Mg5CuAg2 in Pbam was studied in r²SCAN, where its density of states at the Fermi energy equals 0.30 per eV per atom.

Within r²SCAN, La3AlGe in C2/m is found to have an average Bader charge of La of 0.99 e, an average Bader charge of Al of -1.15 e and an average Bader charge of Ge of -1.83 e.

Within r²SCAN, Mg4Sb2N in I4/mmm is found to have a density of states at the Fermi energy of 0.41 per eV per atom.

C24H16Au2N8Pt in P-1 was studied in r2SCAN+rVV10, where its density-of-states mass of conduction electrons equals 3.3 m0, its Nc at 300 K equals 1.5e+20 per cm³, its splitting between the lowest and second-lowest conduction bands equals 0.60 eV, its hole eff. mass equals 11 m0, its mdh* equals 7.1 m0 and its Nv at 300 K equals 4.8e+20 per cm³.

Rb2TlNi2F7 in I4/mmm was studied in r2SCAN+U, where its spacing between the uppermost valence band and the next one of like spin equals 0.00 eV.

CaNi4SbAs2 in P4/mmm was studied in r²SCAN, where its EFG tensor eigenvalue Vzz for As equals 15.1 ×10²¹ V/m², its EFG asymmetry parameter η at the As site equals 0.00, its magnitude of e²qQ/h at the As site equals 114 MHz and its As NQR frequency ν_NQR (highest line) equals 56.9 MHz.

K3Mg20In14 in Pm-3m was studied in r²SCAN, where its occupation n_3p per K atom equals 6.0, its K 3p-band center vs. EF (occupied states) equals -15.22 eV, its occupation n_5s per In atom equals 1.4, its In 5s-band center vs. EF (occupied states) equals -5.86 eV, its occupation n_5p per In atom equals 3.3 and its In 5p-band center vs. EF (occupied states) equals -2.34 eV.

Within r²SCAN, Cu2MgSiS4 in Pmn21 is found to have a hole effective mass along the a axis of 0.62 m0, a hole effective mass along c of 2.4 m0 and a hole effective mass along b of 4.0 m0.

Within r²SCAN, HfNi6Si4 in P-6m2 is found to have an EFG tensor eigenvalue Vzz for Hf of -13.8 ×10²¹ V/m², an EFG asymmetry parameter η at the Hf site of 0.00, a magnitude of e²qQ/h at the Hf site of 1125 MHz and a Hf NQR frequency ν_NQR (highest line) of 241 MHz.

Within r²SCAN, Ba2Pd17 in R-3m is found to have a 400–700 nm absorption cross section per volume of a sphere in water in the small-particle limit of 20 μm²/μm³ and a 700–1350 nm absorption cross section per volume of a sphere in water in the small-particle limit of 4.9 μm²/μm³.

K2Cu(CO3)2 in Fdd2 was studied in r2SCAN+U, where its shortest C–O distance equals 1.26 Å, its shortest Cu–O distance equals 1.94 Å and its shortest K–O distance equals 2.68 Å.

Zr4Ni in P-1 was studied in r²SCAN, where its density of states at the Fermi energy equals 1.01 per eV per atom.

CaLa3Co8P8 in P4/mmm was studied in r²SCAN, where its net magnetization equals 0.10 T and its spin polarisation at the Fermi level equals 0.0 %.

The 121Sb Mössbauer parameters of Ba2Pt3AgSb4 in P-4m2 was studied in r2SCAN+rVV10, where its average isomer shift relative to InSb equals 0.30 mm/s.

Within r²SCAN, TiNi3Al2 in P-3m1 is found to have a 400–700 nm absorption cross section per volume of a sphere in water in the small-particle limit of 13 μm²/μm³ and a 700–1350 nm absorption cross section per volume of a sphere in water in the small-particle limit of 7.5 μm²/μm³.

Within r2SCAN+U, BaSrCrO4 in P21/m is found to have a pressure coefficient of the band gap dE_g/dP of -10.2 meV/GPa, a calculated band-gap deformation potential dE_g/d ln V of 0.56 eV, a calculated V(∂Eg^dir/∂V) of 0.56 eV, a d ln μ/d ln V of the magnetic moment μ of 0.06 and a bulk modulus B of 54.9 GPa.